First-principles data

RuSbTe (Pmn2$_{1}$, no. 31) was studied in r2SCAN, where its abs. cross section per particle volume (small sphere in water, 400–700 nm) equals 6.5 μm²/μm³ and its abs. cross section per particle volume (small sphere in water, 700–1350 nm) equals 3.0 μm²/μm³.